First-principles data

We ran r2SCAN on Mg4Zn3Sb2O12 in C2/c and found that its bulk modulus B is 145 GPa. We ran r2SCAN on Sc6InBi in P4/mmm and found that its average partial charge on scandium by Bader partitioning is 0.77 e, its average partial charge on indium by Bader partitioning is -2.50 e and its average partial charge on bismuth by Bader partitioning is -2.12 e. We ran r2SCAN on CrNiIr in Imm2 and found that its mean sphere-integrated spin moment per Cr atom is 2.22 μB. We ran r2SCAN on Pd5PtAs in P4/mmm and found that its absorptive part of the interband relative permittivity at 3 eV is 14 and its absorptive part of the interband relative permittivity at 5 eV is 5.1. When HfTiNb2 in F-43m is calculated with r2SCAN, the real dielectric function ε1(633 nm) is -4.0 and the imaginary permittivity ε″ at 633 nm is 13. When La4AsTe3 in R-3m is calculated with r²SCAN+rVV10, the density of states at the Fermi energy including spin-orbit interaction is 0.49 per eV per atom. We ran r2SCAN on Rh4GeSb3 in Pm and found that its real dielectric function ε1(633 nm) is 9.8 and its imaginary permittivity ε″ at 633 nm is 24. When La11In6Ge4 in I4/mmm is calculated with r2SCAN, the DOS at the Fermi level is 0.63 per eV per atom.